First-principles data

crystal  system  functional  remark  CBM depth below vacuum [eV]
Ga2Si2P3Br3  sheet  HSE06  doubtful  3.5
cadmium dibromide  sheet, +1% in-plane uniaxial strain perpendicular to the shortest lattice vector  HSE06  -  3.7
dithallium oxide  sheet  r2SCAN+rVV10  -  3.9
Na2BrI  sheet, on the lattice of Ag2BrI  r2SCAN  doubtful  2.2
copper dichloride  sheet, +1.2% in-plane uniaxial strain perpendicular to the shortest lattice vector  r2SCAN  -  6.3
Sn2HfS6  sheet, lattice fixed to that of Sn2PtS6  HSEsol  -  5.3
Pb2SSe  sheet, biaxial in-plane strain ε = +1.6%  HSEsol  doubtful  3.0
Ge2Bi2Se5  sheet, +1% biaxial strain in its plane  LDA  -  5.2
InSiTe3  sheet, biaxial in-plane strain ε = -3%  LDA  -  4.3
indium trichloride  sheet  LDA  -  4.4
PbI2  sheet  PBEsol  -  3.9
ScAlCl6  sheet, biaxial in-plane strain ε = +1.5%  r2SCAN  -  4.2
As5P  sheet, biaxial in-plane strain ε = +0.75%  PBEsol  doubtful  3.8
Ga2TeSe  sheet  PBEsol  doubtful  4.2
WMoO6  sheet, biaxial in-plane strain ε = +2%  LDA  doubtful  7.6
Al2TeSe  sheet  HSE06  doubtful  3.6
In3GaTe4  sheet, -0.75% uniaxial strain along a shortest lattice vector  rSCAN  doubtful  4.0
Pt3S2Te2Se2  sheet  PBE0@PBE  -  4.0
Sb4S3Se3  sheet, biaxial in-plane strain ε = +4%  SCAN  doubtful  4.9
stannic sulfide  sheet  r2SCAN  -  5.1
WMoS3Te  sheet, +3.2% biaxial strain in its plane  WC  doubtful  4.9
Bi2O2ClBr  sheet  LDA  -  4.8
CdSn5O6  sheet, biaxial in-plane strain ε = -1.6%  LDA  doubtful  3.8
Ga4TeSeS2  sheet, ε_xx = +1.5%, other strain components zero, x ∥ shortest lattice vector  PBEsol  doubtful  4.2
Sn2PtS6  sheet  r2SCAN  -  4.9
Hf3TeSeS4  sheet  LDA  -  5.3
ScGeBiTe4  sheet, +0.5% biaxial strain in its plane  mTASK  doubtful  4.8
B2NAs  sheet  LDA  -  4.2
cadmium diiodide  sheet  PBEsol  -  3.8
zinc(II) bromide  sheet  PBEsol  -  3.5
TiSn3Se8  sheet, +1.5% in-plane uniaxial strain perpendicular to the shortest lattice vector  r2SCAN+D3(BJ)  -  5.9
Hf3TiS8  sheet, biaxial in-plane strain ε = +3%  HISS  -  5.3